Relaxed structures from a DFT study of interstitial H in amorphous In-Ga-Zn oxide (In:Ga:Zn = 2:1:2)

They can include metastable forms and reference structures, such as a clean host or a free molecule. Learned potentials proposed many of the starting structures, and made any amorphous part.

A periodic cell (Ga14HIn28O91Zn28, charge +1), relaxed in r2SCAN:
162
Lattice="12.7584 0 0 0 12.7584 0 0 0 12.7584" pbc="T T T"
O 3.689 1.708 0.136
Zn 12.341 2.084 0.149
O 3.057 8.339 0.116
Zn 4.3 10.129 0.148
Zn 4.459 6.917 0.222
O 9.16 0.422 0.415
In 0.537 5.505 0.355
Zn 10.226 10.608 0.52
In 8.155 5.352 0.593
O 10.754 8.544 0.602
In 5.747 2.625 0.734
Ga 0.712 11.659 0.67
O 9.486 3.811 0.945
In 7.277 9.297 1.044
O 6.053 11.116 1.037
O 1.379 2.601 1.226
O 11.714 11.669 1.333
O 8.091 7.257 1.362
Zn 12.559 8.847 1.449
O 0.885 7.146 1.688
O 11.465 1.803 1.869
O 1.838 12.553 1.851
In 9.13 1.888 1.967
O 4.17 6.514 2.015
O 4.326 3.374 2.056
O 9.023 10.043 2.127
O 3.635 10.138 2.076
O 7.062 1.839 2.154
O 12.347 4.812 2.169
In 3.101 1.566 2.255
In 2.698 8.13 2.261
Zn 10.443 4.458 2.52
In 9.763 8.082 2.523
Ga 11.41 0.125 2.66
Zn 0.135 3.034 2.673
Ga 4.715 4.98 2.85
O 1.016 9.873 2.798
O 6.606 5.128 2.909
O 6.241 8.873 2.888
Ga 2.311 11.147 2.897
Zn 6.862 7.008 2.964
In 5.347 10.882 3.056
O 4.427 0.119 3.258
Zn 12.449 6.551 3.256
O 11.651 8.47 3.309
O 9.732 0.313 3.444
O 10.3 6.14 3.423
Zn 8.763 11.337 3.453
Zn 6.204 1.023 3.682
O 9.378 3.24 3.773
O 6.982 11.908 3.986
O 12.574 12.362 4.01
Zn 7.52 3.979 4.229
O 8.3 7.76 4.233
O 3.02 8.062 4.304
In 12.3 10.181 4.323
O 3 2.019 4.35
O 12.587 2.625 4.529
O 4.029 5.024 4.556
O 2.583 11.376 4.68
Zn 6.704 8.833 4.825
O 0.71 6.121 4.859
O 10.278 10.769 4.86
O 6.283 2.543 4.954
Ga 3.264 0.308 5.08
Zn 2.703 6.338 5.058
Ga 9.438 6.486 5.053
Ga 0.182 0.932 5.236
O 5.107 10.048 5.159
Zn 0.471 4.269 5.465
Zn 9.798 12.575 5.515
In 10.37 2.985 5.608
In 4.266 3.251 5.584
O 8.231 5.245 5.643
In 3.048 9.582 5.65
O 0.654 9.31 5.948
O 10.561 7.626 5.973
Zn 9.606 9.371 5.996
In 6.408 11.503 6.037
O 4.775 0.209 6.145
Zn 12.604 7.357 6.096
O 1.671 0.6 6.214
O 11.286 0.928 6.231
O 11.47 4.568 6.278
O 7.674 9.672 6.287
O 2.084 3.839 6.512
O 8.131 12.734 6.465
Zn 7.172 2.315 6.706
O 2.5 6.73 7.004
O 8.952 2.862 7.106
O 5.857 4.053 7.159
In 7.183 5.675 7.418
O 5.815 7.343 7.432
Zn 1.916 2.027 7.512
O 3.901 2.292 7.63
O 11.046 9.724 7.618
Ga 2.181 5.107 7.83
O 2.955 9.688 7.768
In 0.53 9.999 7.892
Ga 4.884 0.609 7.971
O 12.283 6.983 8.04
Ga 11.725 0.677 8.078
Zn 11.747 5.011 8.092
O 8.649 7.187 8.084
Zn 10.529 7.822 8.091
In 7.152 8.835 8.184
H 10.551 10.352 8.163
O 5.873 11.541 8.156
O 0.168 2.044 8.319
In 3.856 7.628 8.307
O 6.567 1.398 8.397
O 12.636 11.913 8.536
In 8.066 12.373 8.513
Ga 4.792 3.625 8.601
O 8.548 10.345 8.772
O 10.071 0.698 8.9
Zn 9.61 2.784 8.876
O 3.709 5.097 8.906
O 0.854 4.829 9.078
O 3.598 0.081 9.205
In 4.143 10.804 9.274
O 10.962 4.016 9.525
O 7.549 5.262 9.509
O 5.13 8.961 9.477
Zn 0.521 6.723 9.664
O 0.727 9.728 9.909
Ga 8.701 6.662 10.004
O 2.43 7.348 9.954
O 10.217 7.963 10.136
In 0.103 3.033 10.168
O 5.37 3.253 10.265
In 6.994 1.945 10.445
O 7.566 8.138 10.393
In 9.228 9.77 10.601
In 12.623 11.525 10.612
O 7.94 12.706 10.561
Zn 3.15 5.668 10.715
O 8.957 2.623 10.763
Zn 6.22 4.913 10.844
O 2.017 2.36 10.865
Ga 5.833 8.081 10.93
In 9.911 0.623 11.165
O 11.854 1.325 11.204
O 5.002 6.425 11.163
O 10.668 11.247 11.233
In 3.092 0.433 11.252
O 3.821 11.15 11.341
Zn 10.252 4.067 11.48
In 1.575 8.644 11.493
O 0.087 6.972 11.569
O 9.428 5.895 11.651
Zn 10.92 7.359 11.864
O 1.19 12.486 11.854
O 6.143 1.144 12.13
O 12.226 3.944 12.075
O 2.465 4.913 12.344
O 8.342 10.379 12.334
Ga 2.46 3.077 12.497
O 5.668 8.615 12.643
O 6.51 4.388 12.668
O 0.543 9.965 12.734
In 7.323 12.29 12.651

A periodic cell (Ga14HIn28O91Zn28, charge +1), relaxed in HSE06:
162
Lattice="12.7584 0 0 0 12.7584 0 0 0 12.7584" pbc="T T T"
O 3.688 1.688 0.117
O 3.049 8.36 0.125
Zn 4.3 10.151 0.141
Zn 12.297 2.174 0.183
Zn 4.464 6.949 0.239
O 9.156 0.445 0.419
In 0.554 5.516 0.36
Zn 10.224 10.597 0.526
In 8.2 5.361 0.553
O 10.762 8.543 0.605
Ga 0.695 11.677 0.638
In 5.782 2.651 0.755
O 9.483 3.819 0.975
In 7.273 9.3 1.043
O 6.065 11.125 1.031
O 1.394 2.599 1.242
O 8.102 7.25 1.344
O 11.712 11.681 1.325
Zn 12.567 8.85 1.428
O 0.896 7.157 1.681
O 1.854 12.537 1.803
O 11.459 1.822 1.901
In 9.131 1.899 1.982
O 4.323 3.377 2.028
O 4.144 6.512 2.02
O 9.015 10.03 2.127
O 3.644 10.135 2.082
In 3.122 1.553 2.231
O 7.074 1.878 2.191
O 12.363 4.816 2.173
In 2.704 8.133 2.268
Zn 10.454 4.458 2.54
In 9.768 8.081 2.518
Ga 11.411 0.132 2.656
Zn 0.16 3.04 2.692
O 1.003 9.89 2.76
Ga 4.689 4.978 2.856
Zn 6.878 7.001 2.944
O 6.241 8.875 2.871
Ga 2.311 11.146 2.87
O 6.562 5.136 2.958
In 5.355 10.89 3.044
O 4.435 0.115 3.24
Zn 12.458 6.554 3.253
O 11.652 8.468 3.301
O 9.738 0.312 3.443
O 10.29 6.148 3.423
Zn 8.77 11.339 3.447
Zn 6.21 1.027 3.699
O 9.383 3.243 3.798
O 6.982 11.901 3.986
O 12.573 12.358 4.001
Zn 7.511 3.986 4.245
O 8.299 7.761 4.21
O 3.017 2.002 4.326
O 2.99 8.082 4.312
In 12.303 10.176 4.299
O 12.6 2.609 4.541
O 3.979 5.003 4.55
O 2.583 11.376 4.65
Zn 6.711 8.846 4.801
O 10.291 10.755 4.842
O 0.698 6.12 4.872
O 6.257 2.553 4.977
Ga 9.418 6.491 5.045
Ga 3.277 0.299 5.062
Zn 2.69 6.355 5.076
O 5.113 10.062 5.14
Ga 0.189 0.916 5.236
Zn 0.477 4.261 5.478
Zn 9.829 12.554 5.529
In 10.386 2.961 5.608
In 4.245 3.243 5.572
In 3.071 9.61 5.635
O 8.211 5.271 5.669
O 0.628 9.32 5.938
O 10.535 7.62 5.975
Zn 9.6 9.375 5.988
In 6.42 11.494 6.037
O 4.778 0.182 6.136
Zn 12.565 7.355 6.092
O 1.688 0.593 6.196
O 11.318 0.9 6.255
O 11.477 4.528 6.285
O 7.661 9.652 6.287
O 2.086 3.826 6.53
O 8.162 12.65 6.479
Zn 7.147 2.399 6.742
O 2.525 6.708 7.03
O 8.972 2.806 7.085
O 5.878 4.071 7.183
In 7.166 5.713 7.438
Zn 1.93 2.005 7.509
O 5.801 7.363 7.469
O 3.931 2.287 7.604
O 11.02 9.731 7.615
O 2.965 9.698 7.744
Ga 2.199 5.088 7.848
In 0.513 9.989 7.866
Ga 4.898 0.596 7.955
O 12.26 6.976 8.043
Ga 11.759 0.638 8.107
Zn 11.764 5.002 8.087
O 8.636 7.212 8.097
Zn 10.52 7.834 8.103
O 5.865 11.537 8.149
In 7.146 8.846 8.186
H 10.521 10.346 8.163
In 3.838 7.664 8.309
O 6.576 1.385 8.397
O 0.202 1.994 8.362
In 8.075 12.379 8.516
Ga 4.805 3.606 8.602
O 12.649 11.864 8.576
O 8.522 10.351 8.783
O 10.098 0.671 8.912
Zn 9.636 2.741 8.859
O 3.707 5.045 8.928
O 0.855 4.828 9.077
O 3.615 0.092 9.205
In 4.146 10.823 9.274
O 10.977 3.988 9.501
O 7.532 5.307 9.517
O 5.1 8.977 9.492
Zn 0.535 6.731 9.65
O 0.706 9.606 9.861
Ga 8.684 6.695 10.009
O 2.449 7.333 9.958
O 10.19 8 10.15
In 0.103 3.03 10.178
O 5.405 3.245 10.258
In 7 1.928 10.45
O 7.544 8.161 10.396
In 9.193 9.792 10.604
In 12.618 11.349 10.63
O 7.95 12.703 10.564
O 8.945 2.619 10.734
Zn 3.166 5.653 10.721
O 2.002 2.361 10.885
Zn 6.217 4.911 10.856
Ga 5.814 8.087 10.927
In 3.025 0.432 11.234
In 9.92 0.628 11.171
O 5.004 6.43 11.184
O 10.656 11.242 11.228
O 11.789 1.445 11.254
O 3.774 11.161 11.329
Zn 10.266 4.067 11.418
In 1.586 8.612 11.495
O 9.445 5.899 11.626
O 0.101 6.979 11.57
Zn 10.934 7.376 11.847
O 1.119 12.474 11.792
O 12.235 4.007 12.069
O 6.201 1.179 12.171
O 8.339 10.385 12.344
O 2.462 4.902 12.351
Ga 2.467 3.07 12.512
O 5.667 8.634 12.636
O 6.54 4.407 12.684
O 0.52 9.985 12.665
In 7.338 12.3 12.66

A periodic cell (Ga14In28O91Zn28), relaxed in r2SCAN:
161
Lattice="12.7584 0 0 0 12.7584 0 0 0 12.7584" pbc="T T T"
O 0.59 9.952 0.036
O 3.682 1.729 0.112
Zn 12.377 2.045 0.105
O 3.027 8.347 0.088
Zn 4.293 10.114 0.117
Zn 4.422 6.933 0.213
In 0.52 5.532 0.342
O 9.147 0.44 0.375
Zn 10.234 10.589 0.444
In 8.123 5.348 0.601
O 10.768 8.541 0.615
In 5.734 2.617 0.724
Ga 0.711 11.656 0.666
In 7.32 9.305 0.949
O 9.476 3.822 0.959
O 6.081 11.111 0.969
O 1.37 2.605 1.198
O 8.093 7.266 1.336
O 11.699 11.669 1.294
Zn 12.559 8.857 1.472
O 0.879 7.15 1.706
O 11.459 1.794 1.815
In 9.116 1.894 1.937
O 1.807 12.572 1.869
O 4.299 3.402 2.017
O 4.164 6.551 2.017
O 3.621 10.165 2.047
O 12.316 4.835 2.138
O 9.025 10.069 2.083
In 3.088 1.579 2.234
O 7.055 1.91 2.171
In 2.679 8.163 2.249
Zn 10.415 4.491 2.533
In 9.746 8.106 2.522
Ga 11.386 0.123 2.619
Zn 0.101 3.051 2.622
Ga 4.693 4.996 2.831
O 6.272 8.925 2.824
O 1.005 9.896 2.843
O 6.587 5.155 2.87
Zn 6.819 7.047 2.914
Ga 2.306 11.164 2.901
In 5.361 10.904 2.995
O 4.433 0.14 3.195
Zn 12.424 6.571 3.255
O 11.63 8.506 3.309
O 9.704 0.315 3.397
O 10.304 6.171 3.443
Zn 8.754 11.318 3.45
Zn 6.188 1.042 3.668
O 9.36 3.25 3.762
O 6.98 11.928 3.971
O 12.523 12.39 4.001
Zn 7.5 4.006 4.194
O 8.258 7.761 4.179
O 3.011 2.05 4.322
O 2.965 8.106 4.303
In 12.258 10.207 4.344
O 12.582 2.68 4.481
O 4.004 5.042 4.535
O 2.58 11.41 4.681
Zn 6.762 8.91 4.773
O 6.278 2.569 4.936
O 0.685 6.157 4.859
O 10.239 10.814 4.914
Zn 2.686 6.369 5.049
Ga 3.22 0.35 5.076
Ga 9.415 6.571 5.063
O 5.105 10.071 5.086
Ga 0.121 0.989 5.197
Zn 0.449 4.3 5.443
Zn 9.735 12.645 5.472
In 10.289 3.082 5.627
In 4.259 3.276 5.583
O 8.242 5.267 5.609
In 3.034 9.619 5.663
O 10.533 7.709 5.975
O 0.549 9.376 6.022
In 6.354 11.517 6.018
O 4.75 0.278 6.106
Zn 12.564 7.403 6.082
O 1.617 0.662 6.167
O 11.209 1.029 6.179
O 11.46 4.605 6.285
Zn 9.637 9.577 6.293
O 7.643 9.7 6.316
O 8.065 0.061 6.443
O 2.058 3.862 6.493
Zn 7.155 2.249 6.678
O 2.495 6.731 6.99
O 8.871 2.973 7.129
O 5.796 4.05 7.146
In 7.201 5.601 7.415
Zn 1.861 2.059 7.488
O 5.807 7.254 7.462
O 3.844 2.303 7.633
O 3.167 9.631 7.718
Ga 2.162 5.124 7.816
O 10.721 9.747 7.949
In 0.02 9.995 7.944
Ga 4.835 0.629 7.959
Ga 11.63 0.767 8.024
O 12.278 7.017 8.038
Zn 11.732 5.047 8.097
O 8.629 7.119 8.088
Zn 10.486 7.792 8.088
O 5.789 11.634 8.109
In 7.1 8.755 8.193
O 0.103 2.116 8.277
In 3.855 7.642 8.288
O 6.52 1.44 8.406
O 12.594 12.04 8.455
In 7.987 12.396 8.492
Ga 4.751 3.624 8.603
O 9.993 0.784 8.864
Zn 9.54 2.872 8.896
O 3.67 5.095 8.914
O 8.161 10.381 8.912
O 0.836 4.856 9.072
O 3.552 0.084 9.199
In 4.131 10.797 9.245
O 10.938 4.059 9.533
O 7.577 5.158 9.509
O 5.133 8.955 9.497
Zn 0.504 6.746 9.665
O 2.403 7.387 9.941
O 0.734 9.894 9.887
Ga 8.69 6.608 10.019
In 0.091 3.069 10.141
O 10.208 7.895 10.154
O 5.323 3.258 10.273
O 7.551 8.034 10.395
In 9.408 9.823 10.386
O 7.931 0.013 10.531
In 6.977 1.99 10.454
In 12.651 11.761 10.531
Zn 3.119 5.707 10.707
O 1.995 2.372 10.844
O 8.952 2.651 10.797
Zn 6.195 4.923 10.825
Ga 5.837 8.062 10.928
In 9.898 0.656 11.128
O 11.883 1.284 11.138
In 3.127 0.44 11.243
O 4.974 6.412 11.168
O 10.718 11.309 11.171
O 3.827 11.151 11.321
In 1.553 8.721 11.44
Zn 10.249 4.071 11.516
O 0.073 6.999 11.567
O 9.416 5.871 11.681
Zn 10.886 7.352 11.888
O 1.226 12.523 11.888
O 6.141 1.131 12.128
O 12.223 3.922 12.066
O 8.425 10.34 12.209
O 2.439 4.93 12.332
Ga 2.448 3.094 12.47
O 6.513 4.361 12.637
O 5.658 8.604 12.64
In 7.349 12.249 12.558

A periodic cell (Ga14HIn28O91Zn28, charge +1), relaxed in r2SCAN:
162
Lattice="12.7584 0 0 0 12.7584 0 0 0 12.7584" pbc="T T T"
O 3.706 1.749 0.134
O 3.147 8.335 0.108
Zn 4.371 10.051 0.148
Zn 12.342 2.1 0.156
Zn 4.56 6.94 0.204
O 0.729 9.92 0.216
In 0.552 5.522 0.343
O 9.1 0.474 0.419
Zn 10.283 10.531 0.528
In 8.167 5.371 0.58
Ga 0.756 11.682 0.637
In 5.755 2.604 0.683
O 10.82 8.498 0.657
O 9.496 3.825 0.951
O 6.095 11.036 1.117
O 1.403 2.609 1.232
In 7.314 9.231 1.168
O 11.746 11.68 1.299
O 8.145 7.219 1.484
Zn 12.622 8.841 1.567
O 0.957 7.131 1.731
O 1.85 12.586 1.847
O 11.467 1.821 1.874
In 9.115 1.913 1.971
O 4.186 6.516 1.972
O 7.048 1.826 2.112
O 4.399 3.385 2.065
O 12.398 4.806 2.139
O 3.652 10.147 2.075
O 9.07 9.996 2.187
In 3.123 1.613 2.269
In 2.764 8.132 2.286
Zn 10.482 4.458 2.494
Ga 11.396 0.123 2.617
In 9.87 8.018 2.554
Zn 0.155 3.04 2.686
Ga 4.762 5.021 2.83
Ga 2.316 11.168 2.879
O 6.64 5.176 3.005
O 1.088 9.836 2.966
O 6.253 8.807 3.12
In 5.346 10.847 3.107
Zn 7.067 7.027 3.229
O 4.425 0.146 3.27
Zn 12.533 6.537 3.279
O 9.721 0.281 3.421
O 11.706 8.48 3.39
Zn 8.705 11.341 3.423
O 10.497 6.062 3.524
Zn 6.183 1.052 3.639
O 9.378 3.229 3.761
O 6.959 11.957 3.976
O 12.539 12.404 3.993
Zn 7.555 3.989 4.279
O 8.599 7.725 4.307
O 3.074 2.092 4.378
O 3.148 8.097 4.351
In 12.304 10.236 4.377
O 3.999 5.074 4.505
O 12.554 2.7 4.568
O 2.52 11.494 4.655
O 6.328 2.522 4.99
O 0.704 6.229 4.952
O 10.288 10.715 4.962
Ga 3.287 0.361 5.07
Zn 2.722 6.384 5.088
Ga 0.175 0.965 5.209
Ga 9.68 6.379 5.175
Zn 6.009 8.579 5.157
O 4.901 10.209 5.178
Zn 0.358 4.396 5.533
Zn 9.28 9.163 5.535
Zn 9.822 12.529 5.481
In 10.387 2.976 5.578
In 4.335 3.352 5.563
In 2.887 9.687 5.638
O 8.291 5.262 5.656
O 0.713 9.517 6.01
O 7.487 9.659 6.048
In 6.383 11.505 6.001
O 10.64 7.709 6.107
O 4.75 0.18 6.23
O 1.672 0.684 6.179
O 11.275 0.932 6.201
Zn 12.726 7.552 6.174
O 11.307 4.691 6.293
O 8.131 12.756 6.425
O 1.973 3.959 6.546
Zn 7.337 1.943 6.561
O 2.449 6.819 7.013
O 5.672 7.577 6.954
O 8.965 2.789 7.06
O 5.638 4.316 7.077
In 7.061 5.849 7.256
Zn 1.843 2.162 7.402
O 3.841 2.421 7.612
Ga 4.767 0.83 7.945
Ga 2.032 5.231 7.867
O 3.016 9.739 7.854
Ga 11.716 0.589 8.018
O 8.419 7.39 7.953
In 7.108 9.044 8.043
Zn 10.511 7.82 8.081
O 12.559 7.955 8.111
In 0.771 9.86 8.114
O 6.143 11.114 8.139
Zn 11.351 4.863 8.199
O 6.551 1.257 8.32
O 0.197 1.907 8.347
In 3.836 7.683 8.29
O 12.51 11.749 8.447
In 8.161 12.25 8.469
Ga 4.722 3.795 8.571
O 8.795 10.266 8.613
O 10.072 0.599 8.891
Zn 9.511 2.596 8.851
O 0.567 4.99 8.956
O 3.56 5.172 8.954
O 3.788 0.04 9.249
O 10.508 6.254 9.211
O 7.397 5.31 9.347
In 4.384 10.765 9.308
O 5.311 8.789 9.459
O 10.969 3.58 9.593
Zn 0.269 6.824 9.638
Ga 8.761 6.481 9.794
O 2.388 7.448 9.949
In 0.145 2.966 10.154
O 5.366 3.217 10.157
O 0.631 9.89 10.167
O 10.761 8.646 10.281
H 11.61 9.137 10.29
In 6.901 1.794 10.37
O 7.904 8.051 10.523
O 7.927 12.554 10.533
In 9.159 9.963 10.59
In 12.561 11.81 10.569
O 8.818 2.548 10.725
O 2.053 2.347 10.839
Zn 6.254 4.834 10.812
Zn 3.145 5.838 10.771
Ga 6.117 7.968 10.924
O 5.097 6.403 11.15
In 9.865 0.646 11.198
O 11.896 1.202 11.233
In 3.227 0.402 11.286
O 4.03 11.139 11.345
O 10.662 11.354 11.321
Zn 10.283 4.1 11.397
O 9.428 5.895 11.646
O 0.07 6.993 11.597
In 1.577 8.662 11.564
Zn 10.856 7.354 11.844
O 1.323 12.44 11.822
O 6.073 1.045 12.091
O 12.259 3.914 12.05
O 2.462 4.923 12.319
O 8.356 10.358 12.419
Ga 2.454 3.09 12.471
O 6.549 4.357 12.64
O 5.813 8.568 12.617
In 7.31 12.239 12.685

A periodic cell (Ga14HIn28O91Zn28, charge +1), relaxed in HSE06:
162
Lattice="12.7584 0 0 0 12.7584 0 0 0 12.7584" pbc="T T T"
O 3.717 1.73 0.12
O 3.134 8.356 0.113
Zn 4.37 10.069 0.146
Zn 12.319 2.112 0.159
Zn 4.56 6.977 0.221
O 0.707 9.918 0.203
In 0.557 5.518 0.342
O 9.095 0.494 0.418
In 8.199 5.377 0.548
Zn 10.285 10.524 0.527
Ga 0.749 11.674 0.638
In 5.781 2.624 0.696
O 10.814 8.491 0.657
O 9.476 3.835 0.998
O 6.112 11.047 1.118
O 1.422 2.595 1.243
In 7.313 9.239 1.162
O 11.742 11.691 1.294
O 8.146 7.213 1.467
Zn 12.622 8.833 1.566
O 0.961 7.129 1.731
O 1.861 12.573 1.829
O 11.462 1.826 1.879
In 9.112 1.924 1.979
O 4.39 3.394 2.031
O 4.169 6.521 1.979
O 7.055 1.86 2.139
O 12.4 4.809 2.13
O 3.658 10.143 2.084
O 9.059 9.991 2.179
In 3.145 1.602 2.255
In 2.759 8.135 2.288
Zn 10.485 4.458 2.521
In 9.867 8.026 2.547
Ga 11.389 0.128 2.612
Zn 0.165 3.042 2.679
Ga 4.736 5.019 2.832
Ga 2.323 11.168 2.874
O 1.077 9.857 2.954
O 6.599 5.182 3.055
O 6.253 8.812 3.11
In 5.352 10.848 3.101
Zn 7.062 7.025 3.197
O 4.43 0.138 3.254
Zn 12.534 6.536 3.28
O 9.718 0.283 3.415
O 11.697 8.491 3.387
Zn 8.706 11.345 3.415
O 10.488 6.079 3.524
Zn 6.185 1.05 3.644
O 9.385 3.228 3.788
O 6.954 11.949 3.982
O 12.525 12.404 3.989
Zn 7.553 3.995 4.298
O 8.591 7.744 4.286
O 3.119 2.085 4.365
O 3.108 8.112 4.352
In 12.305 10.241 4.367
O 3.954 5.048 4.495
O 12.565 2.694 4.561
O 2.53 11.497 4.646
O 6.328 2.517 5.01
O 0.697 6.231 4.96
O 10.291 10.717 4.951
Ga 3.299 0.361 5.064
Zn 2.717 6.392 5.099
Ga 0.173 0.963 5.198
Ga 9.65 6.404 5.157
Zn 6.018 8.602 5.154
O 4.897 10.215 5.169
Zn 0.372 4.389 5.54
Zn 9.276 9.173 5.53
Zn 9.831 12.529 5.487
In 10.403 2.979 5.584
In 4.35 3.354 5.561
In 2.883 9.702 5.63
O 8.28 5.292 5.673
O 0.706 9.534 6.007
In 6.377 11.502 6.001
O 10.617 7.707 6.109
O 7.484 9.668 6.057
O 4.752 0.167 6.233
O 1.678 0.692 6.151
O 11.291 0.928 6.208
Zn 12.704 7.565 6.16
O 11.335 4.656 6.31
O 8.131 12.73 6.439
Zn 7.351 1.917 6.567
O 1.973 3.948 6.565
O 8.982 2.766 7.045
O 2.479 6.799 7.034
O 5.665 7.594 6.964
O 5.62 4.35 7.07
In 7.045 5.871 7.263
Zn 1.855 2.147 7.396
O 3.866 2.415 7.598
O 3.008 9.743 7.848
Ga 4.777 0.822 7.945
Ga 2.051 5.215 7.88
Ga 11.73 0.572 8.023
O 8.39 7.412 7.967
In 7.089 9.057 8.039
Zn 10.51 7.797 8.081
O 12.559 7.955 8.103
In 0.766 9.854 8.109
O 6.122 11.112 8.134
Zn 11.387 4.868 8.21
O 6.556 1.244 8.332
In 3.83 7.71 8.289
O 0.23 1.862 8.375
O 12.511 11.729 8.457
In 8.154 12.248 8.48
Ga 4.735 3.788 8.562
O 8.752 10.271 8.646
Zn 9.536 2.567 8.834
O 10.082 0.575 8.885
O 0.583 4.997 8.963
O 3.556 5.131 8.98
O 10.469 6.232 9.195
O 3.793 0.044 9.252
O 7.366 5.34 9.346
In 4.38 10.776 9.31
O 5.302 8.798 9.463
O 11 3.553 9.567
Zn 0.333 6.838 9.63
Ga 8.737 6.493 9.783
O 2.4 7.452 9.956
O 5.398 3.214 10.137
In 0.148 2.93 10.163
O 0.626 9.864 10.157
O 10.748 8.641 10.273
H 11.598 9.121 10.27
In 6.915 1.797 10.376
O 7.927 12.567 10.535
O 7.897 8.043 10.553
In 9.151 9.95 10.599
In 12.545 11.772 10.57
O 8.831 2.539 10.7
Zn 6.236 4.841 10.82
Zn 3.153 5.83 10.776
O 2.039 2.328 10.865
Ga 6.108 7.973 10.926
In 9.863 0.643 11.199
O 11.883 1.192 11.243
O 5.091 6.415 11.171
In 3.185 0.397 11.278
Zn 10.308 4.119 11.332
O 4.019 11.154 11.336
O 10.65 11.347 11.312
O 9.443 5.886 11.636
O 0.081 6.989 11.6
In 1.57 8.662 11.572
Zn 10.868 7.356 11.835
O 1.301 12.408 11.806
O 12.262 3.914 12.041
O 6.133 1.084 12.12
O 2.447 4.907 12.319
O 8.351 10.366 12.415
Ga 2.463 3.078 12.487
O 6.574 4.368 12.645
O 5.812 8.588 12.614
In 7.322 12.248 12.688

A periodic cell (Ga14HIn28O91Zn28, charge +1), relaxed in r2SCAN:
162
Lattice="12.7584 0 0 0 12.7584 0 0 0 12.7584" pbc="T T T"
O 3.699 1.707 0.113
Zn 12.406 2.039 0.114
O 3.059 8.284 0.107
O 0.673 9.951 0.069
Zn 4.304 10.088 0.124
Zn 4.482 6.909 0.211
O 9.164 0.412 0.384
In 0.551 5.533 0.376
Zn 10.25 10.602 0.473
In 8.14 5.333 0.639
In 5.761 2.603 0.718
O 10.858 8.521 0.705
Ga 0.726 11.67 0.655
O 9.511 3.806 0.946
In 7.329 9.31 0.967
O 6.073 11.108 0.956
O 1.397 2.599 1.202
O 8.102 7.276 1.313
O 11.723 11.66 1.302
Zn 12.633 8.849 1.495
O 11.487 1.782 1.824
O 0.911 7.148 1.775
In 9.148 1.877 1.933
O 1.804 12.555 1.891
O 4.312 3.379 1.999
O 4.301 6.549 2.046
O 9.051 10.046 2.107
O 3.591 10.144 2.056
In 3.103 1.555 2.234
O 7.087 1.94 2.19
O 12.349 4.846 2.185
In 2.752 8.116 2.267
Zn 10.454 4.458 2.527
In 9.755 8.081 2.532
Ga 11.419 0.112 2.633
Zn 0.137 3.043 2.628
Ga 4.771 4.94 2.813
O 6.662 5.111 2.803
Zn 6.73 7.043 2.826
O 6.231 8.94 2.796
O 0.941 9.857 2.892
Ga 2.256 11.12 2.905
In 5.346 10.914 2.982
O 4.456 0.138 3.198
Zn 12.465 6.56 3.335
O 9.729 0.298 3.398
O 10.246 6.135 3.43
Zn 8.774 11.304 3.468
O 11.56 8.412 3.608
Zn 6.219 1.018 3.659
O 9.394 3.227 3.763
O 6.993 11.909 3.964
O 12.539 12.373 4.028
Zn 7.503 3.919 4.14
O 8.15 7.702 4.124
O 3.028 2.035 4.326
O 2.997 8.077 4.333
In 12.274 10.211 4.421
O 12.621 2.664 4.482
O 4.136 4.996 4.539
Zn 6.734 8.897 4.746
O 2.583 11.396 4.67
O 6.3 2.523 4.949
O 0.813 6.109 4.869
Zn 2.826 6.294 4.998
Ga 9.245 6.479 4.977
O 10.249 10.819 4.957
Ga 3.229 0.333 5.074
H 10.928 7.976 5.128
O 5.114 10.079 5.076
Ga 0.146 0.984 5.212
Zn 0.491 4.266 5.449
Zn 9.754 12.677 5.461
In 10.307 3.08 5.638
In 4.299 3.221 5.602
O 8.183 5.172 5.614
In 3.09 9.632 5.667
O 10.335 7.707 5.883
In 6.365 11.521 6.016
O 4.748 0.255 6.124
O 0.688 9.377 6.062
O 1.638 0.642 6.183
O 11.231 1.038 6.188
O 11.503 4.587 6.281
Zn 0.575 7.366 6.345
O 7.605 9.685 6.305
O 8.087 0.045 6.443
Zn 9.555 9.738 6.419
O 2.112 3.844 6.502
Zn 7.184 2.254 6.698
O 2.463 6.724 6.988
O 8.903 2.965 7.154
O 5.826 4.018 7.167
In 7.226 5.573 7.448
Zn 1.889 2.028 7.513
O 5.832 7.222 7.483
O 3.866 2.285 7.664
O 3.201 9.592 7.732
Ga 2.192 5.079 7.84
O 10.835 9.708 7.867
Ga 4.86 0.61 7.975
Ga 11.644 0.785 8.033
O 12.349 7.016 8.019
In 0.109 10.036 7.963
Zn 11.761 5.021 8.088
O 8.708 7.107 8.071
Zn 10.567 7.789 8.059
O 5.826 11.613 8.122
In 7.129 8.739 8.194
O 0.123 2.129 8.286
In 3.892 7.615 8.316
O 6.546 1.421 8.416
O 12.616 12.061 8.466
In 8.012 12.391 8.495
Ga 4.774 3.613 8.62
O 8.303 10.356 8.816
O 10.011 0.78 8.878
Zn 9.566 2.881 8.922
O 3.71 5.118 8.906
O 0.859 4.856 9.085
O 3.578 0.059 9.212
In 4.157 10.775 9.257
O 7.631 5.17 9.524
O 5.189 8.947 9.496
O 10.963 4.078 9.554
Zn 0.505 6.724 9.713
O 2.424 7.38 9.943
O 0.78 9.922 9.91
Ga 8.76 6.613 10.02
In 0.109 3.069 10.162
O 10.275 7.905 10.162
O 5.353 3.259 10.286
O 7.609 8.053 10.37
In 9.408 9.809 10.415
In 7 1.973 10.457
In 12.659 11.782 10.539
O 7.95 12.736 10.537
Zn 3.152 5.71 10.726
O 2.024 2.38 10.842
O 8.97 2.641 10.812
Zn 6.25 4.913 10.832
Ga 5.893 8.053 10.928
In 9.911 0.646 11.136
O 11.893 1.285 11.146
In 3.146 0.424 11.248
O 5.02 6.406 11.155
O 10.738 11.292 11.187
O 3.799 11.107 11.327
In 1.609 8.734 11.446
Zn 10.268 4.074 11.552
O 0.108 7.011 11.605
O 9.448 5.888 11.705
Zn 10.913 7.36 11.926
O 1.234 12.552 11.893
O 6.159 1.116 12.127
O 12.253 3.927 12.091
O 8.452 10.326 12.233
O 2.473 4.93 12.352
Ga 2.478 3.088 12.474
O 6.537 4.353 12.643
O 5.687 8.598 12.631
In 7.362 12.237 12.563
